First-principles data

Within r2SCAN molecular dynamics, one impact of a neutral 25 eV Ne atom on p(2×2)-reconstructed Si(100) (initially bare, buckled dimers) after an uptake of 13.5 F atoms nm⁻² (incident along the normal, on a line that passes 0.72 Å from F 1.0 Å above the top and 1.81 Å from Si 0.2 Å below the top, slab at 0 K, depths below the host's highest atom, negative above it) (remark: one trajectory, not a mean) is found to have a lattice kinetic energy of the slab at time 0.8 fs of 0.00 eV, a lattice kinetic energy of the slab at time 5 fs of 0.00 eV, a lattice kinetic energy of the slab at time 9.3 fs of 0.09 eV, a lattice kinetic energy of the slab at time 13.2 fs of 3.02 eV, a lattice kinetic energy of the slab at time 14.4 fs of 5.29 eV and a lattice kinetic energy of the slab at time 20.9 fs of 9.27 eV.